r2SCAN gives an O atom (bonded to 3 In and 1 Zn; 3.42 Å from the defect) at an O vacancy holding two H (charge +2; as one H on metal and a hydroxyl; the missing O was bonded to 2 Ga and 1 Zn; nearest metals Ga at 1.8 Å, Zn at 2.0 Å, Ga at 2.7 Å, Zn at 3.1 Å and Zn at 3.6 Å) in amorphous InGaZnO4 with a low mass density of 5.24 g cm⁻³ (remark: not checked against measurements; a learned potential made the glass; without the cell's charged background, about 0.2 eV higher per unit of positive charge; with the core hole its sign may differ) an O 1s binding energy shift in the initial-state approximation, relative to the O mean in the pristine film of -0.19 eV and a change in the atom's initial-state O 1s binding energy on introducing the defect of 0.30 eV.